DFT results

formula; space group; system; lab value; functional; remark; surface energy σ [J/m2]
(106) monoclinic Cd5Mg2Sb2Te4 surface; C2/c; -; -; r²SCAN+rVV10; -; 0.42
(310) monoclinic copper gold silicide Cu11Au7Si2 surface; C2; -; -; r2SCAN; -; 1.31
(100) monoclinic Nb2PSe2 surface; P2_1/m; -; -; r2SCAN; -; 0.54
(210) orthorhombic WK3AsSe3 surface; Pnma; -; -; r2SCAN; -; 0.23
(100) orthorhombic Be3Se2S surface; Cmc2_1; -; -; r²SCAN+rVV10; -; 0.66
Tl2PdSnSe4; I4/mcm; (110) surface; -; r2SCAN; -; 0.16
(001) tetragonal La-Ag-Al compound LaAgAl3 surface; I4mm; -; -; r2SCAN; -; 1.29
(021) monoclinic Mo8AuRb8Sb7O48 surface; C2; -; -; r2SCAN; perhaps lowered by a distortion; 0.78
(0001) trigonal ruthenium beryllium oxide Ru3BeO surface; P3m1; -; -; r2SCAN; -; 1.76
(001) monoclinic copper tin arsenide CuSn2As3 surface; Cc; -; -; r²SCAN+rVV10; -; 0.79
(10-10) trigonal copper iodide CuI surface; P-3m1; -; -; r²SCAN+D4; -; 0.18
Ag2HgGeS4; Pc; (010) surface; -; r2SCAN; -; 0.19
(111) orthorhombic In4AsP3 surface; Amm2; -; -; r²SCAN+rVV10; -; 0.95
(10-11) rhombohedral palladium antimonide Pd4Sb surface; R-3m; -; -; r2SCAN; -; 1.26
HfTiO4; I41/amd; (100) surface; -; r2SCAN; perhaps lowered by a distortion; 0.80
(01-1) triclinic W24N47Cl surface; P1; -; -; r2SCAN; -; 1.29
(100) monoclinic lanthanum chromium ruthenium oxide La2CrRuO6 surface; P2_1/c; -; -; r2SCAN; -; 1.37
(310) cubic nickel gold nitride Ni3AuN surface; Pm-3m; -; -; r2SCAN; -; 1.81
(001) monoclinic Mo3AlSi2ON8H3 surface; Cm; -; -; r²SCAN+D4; may be polar; 0.33
(10-17) rhombohedral indium selenide In3Se2 surface; R-3m; -; -; r²SCAN+rVV10; -; 0.39
(10-1) triclinic barium iridium oxide BaIrO4 surface; P-1; -; -; r2SCAN; -; 0.42
(100) orthorhombic erbium scandium sulfide ErScS3 surface; Pnma; -; -; r2SCAN; -; 0.88
(0001) trigonal cesium bismuth vanadium oxide Cs3BiV2O8 surface; P-3m1; -; -; r2SCAN; -; 0.28
(102) tetragonal SrB2C2 surface; P4/mbm; -; -; r2SCAN; -; 1.45
NiGaSn; F-43m; (331) surface, no spin; -; r2SCAN; -; 1.07
Mg3CdS4; Pm-3m; (100) surface; -; r²SCAN+rVV10; -; 0.59
(311) cubic TaCu3Te2Se2 surface; F-43m; -; -; r²SCAN+rVV10; may be polar; 0.77
(001) monoclinic lanthanum zirconium aluminum carbide La2Zr4Al3C3 surface; C2/m; -; -; r2SCAN; -; 1.58
(01-12) rhombohedral barium lead hafnium oxide BaPbHf2O6 surface; R3; -; -; r2SCAN; -; 1.10
(201) monoclinic GaZn10LiGe8Se16S12 surface; C2; -; -; r²SCAN+rVV10; -; 0.59
(111) cubic Au surface; Im-3m; -; Au (fcc, Fm-3m): mean surface energy = 1.4 J/m²; r2SCAN; -; 0.99
(010) monoclinic cesium cadmium germanide Cs30CdGe32 surface; P2; -; -; r2SCAN; -; 0.20